r2SCAN predicts that RhPt2 (P-3m1) has a reflectance (450 nm) of 72 %, a reflectance (550 nm) of 76 %, a reflectance (633 nm) of 79 % and a reflectance (650 nm) of 80 %.

r2SCAN gives Y2CoCuC (P4/mmm) a reflectance (450 nm) of 47 %, a reflectance (550 nm) of 44 %, a reflectance (633 nm) of 44 % and a reflectance (650 nm) of 44 %.

r2SCAN predicts that Hf2MnZn (P4/mmm) has a reflectance (450 nm) of 47 %, a reflectance (550 nm) of 50 %, a reflectance (633 nm) of 53 % and a reflectance (650 nm) of 54 %.

r2SCAN predicts that CaMg2In (Pmmn) has a reflectance (450 nm) of 66 %, a reflectance (550 nm) of 67 %, a reflectance (633 nm) of 66 % and a reflectance (650 nm) of 66 %.

r2SCAN gives IrAgZn4 (C2/m) a reflectance (450 nm) of 51 %, a reflectance (550 nm) of 50 %, a reflectance (633 nm) of 61 % and a reflectance (650 nm) of 62 %.

r2SCAN predicts that CaLaMg2Au4 (P4/mmm) has a reflectance (450 nm) of 51 %, a reflectance (550 nm) of 59 %, a reflectance (633 nm) of 72 % and a reflectance (650 nm) of 74 %.

r2SCAN gives Ti5ZnAl2 (I4/mmm) a reflectance (450 nm) of 54 %, a reflectance (550 nm) of 51 %, a reflectance (633 nm) of 55 % and a reflectance (650 nm) of 56 %.

r²SCAN+rVV10 gives Sn3As4 (C2/m) a reflectance (450 nm) of 55 %, a reflectance (550 nm) of 53 %, a reflectance (633 nm) of 57 % and a reflectance (650 nm) of 56 %.